DFT results

m-HfO₂, nearest-neighbor Hᵢ–Hᵢ pair, charge +1, spin 1/2, about C1 symmetry, nucleus: Hf with 7 O at 2.06 to 2.25 Å, 3.2 Å from the atom with the most spin | HSE06 hybrid DFT (remark: hardly checked against measurements for such a metal; this charge is never the stable one; the orbital term is left out, and may be large; the isotropic part lacks core polarization) | isotropic hyperfine coupling constant of ¹⁷⁷Hf: -19.2 MHz | ¹⁷⁷Hf anisotropic hyperfine parameter b (A∥ = a + 2b): 5.49 MHz